Calculated properties

With PBEsol+SOC, we obtain for MnP-type NiGe ([001], [010] shear strain component = +1.12%) (remark: doubtful: the k-mesh, or the interpolation on it, may be too coarse) a D(E) averaged from about 0.2 eV below to about 0.2 eV above E_F of 0.303 states/eV per atom.